{"formula": "amorphous SiO2 surface with an OH density of 4.1 nm⁻²", "case": "reaction [C7H17NO2Si]H* + MoCl5 → [C7H17NO2Si]MoCl4* + HCl at a full inhibitor layer of (3-aminopropyl)triethoxysilane (bound by APTES + H* → SiC7H18NO2* + C2H6O; 1.4 per nm²), less one molecule per cell,, at a gas pressure of 10 Pa, in a 1.45 nm² simulation cell", "xc": "transition-state theory on r2SCAN+rVV10", "remark": "not checked against measurements; an unconfirmed saddle; one patch of a glass that a learned potential made; the separated products may be too high; the slab has a lower form; with estimated vibrations", "log10 of the net turnover frequency in s⁻¹ at 250 °C, neglecting competing reactions": -1.4, "log10 of the net turnover frequency in s⁻¹ at 400 °C, neglecting competing reactions": -0.9, "log10 of the net turnover frequency in s⁻¹ at 550 °C, neglecting competing reactions": -0.9}
{"formula": "a-Si3N4 with 4.3 NH2/nm² and 4.3 NH/nm²", "case": "reaction C11H19O2* + H* → Hthd at a full inhibitor layer of 2,2,6,6-tetramethyl-3,5-heptanedione (enol) (bound by Hthd + NH2* → C11H19O2* + NH3; 1.7 per nm²), simulation cell cross-section 1.16 nm²", "xc": "transition-state theory on HSE06-D3(BJ)//r2SCAN+rVV10", "remark": "r2SCAN+rVV10 missed its lab check on layers' densities and losses; its edge-sharing tetrahedra may be unusually reactive; no saddle was found; one patch of a glass that a learned potential made; the slab has a lower form", "log10 of the net turnover frequency in s⁻¹ at 150 °C, neglecting competing reactions": -27.4, "log10 of the net turnover frequency in s⁻¹ at 250 °C, neglecting competing reactions": -18.5, "log10 of the net turnover frequency in s⁻¹ at 350 °C, neglecting competing reactions": -12.6, "log10 of the net turnover frequency in s⁻¹ at 450 °C, neglecting competing reactions": -8.3}
{"formula": "W (110), bare", "case": "reaction HfCl4 → HfCl3* + Cl* at a full inhibitor layer of methanesulfonic acid (bound by MeSO3H → CH3SO3* + ½ H2; 6.1 per nm²), at a gas pressure of 10 Pa, in a 1.48 nm² simulation cell", "xc": "transition-state theory on rev-vdW-DF2//r2SCAN+rVV10", "remark": "not checked against measurements; a product has no bond to the surface, and might desorb; an inhibitor lifts off the surface, over an unknown barrier; from a constrained structure, not a true saddle; includes a rearrangement of the surface; the inhibitors move aside, over an unknown barrier; the product can fall back, so it assumes a further step that takes 1 s; with estimated vibrations", "log10 of the net turnover frequency in s⁻¹ at 150 °C, neglecting competing reactions": -0.4, "log10 of the net turnover frequency in s⁻¹ at 250 °C, neglecting competing reactions": -3.0, "log10 of the net turnover frequency in s⁻¹ at 350 °C, neglecting competing reactions": -4.8}
{"formula": "Ru (0001), bare", "case": "reaction RuCp2 → C10H9Ru* + H* (by C-H scission; RuCp2 = bis(cyclopentadienyl)ruthenium) at a full inhibitor layer of (dimethylamino)trimethylsilane (bound by SiMe3(NMe2) → SiC5H14N* + ½ H2; 1.9 per nm²), less one molecule per cell,, at a gas pressure of 10 Pa, in a 1.57 nm² simulation cell", "xc": "transition-state theory on r2SCAN+rVV10", "remark": "not checked against measurements; other bonds change too; the inhibitors move aside, over an unknown barrier; with estimated vibrations", "log10 of the net turnover frequency in s⁻¹ at 150 °C, neglecting competing reactions": 4.2, "log10 of the net turnover frequency in s⁻¹ at 250 °C, neglecting competing reactions": 4.2, "log10 of the net turnover frequency in s⁻¹ at 350 °C, neglecting competing reactions": 4.1}
{"formula": "amorphous HfO2 surface with an OH density of 6.7 nm⁻²", "case": "reaction [C5H7O2]* + HfCp2Cl2 → Cl* + [C5H7O2]Hf(C5H5)2Cl* (HfCp2Cl2 = dichlorobis(cyclopentadienyl)hafnium) at a full inhibitor layer of acetylacetone (enol) (bound by Hacac + OH* → C5H7O2* + H2O; 3.3 per nm²), at a gas pressure of 10 Pa, in a 1.19 nm² simulation cell", "xc": "transition-state theory on ωB97M-V//r2SCAN+rVV10", "remark": "not checked against measurements; from a constrained structure, not a true saddle; one patch of a glass that a learned potential made; the product can fall back, so it assumes a further step that takes 1 s; with estimated vibrations", "log10 of the net turnover frequency in s⁻¹ at 150 °C, neglecting competing reactions": -16.1, "log10 of the net turnover frequency in s⁻¹ at 250 °C, neglecting competing reactions": -13.3, "log10 of the net turnover frequency in s⁻¹ at 350 °C, neglecting competing reactions": -12.9}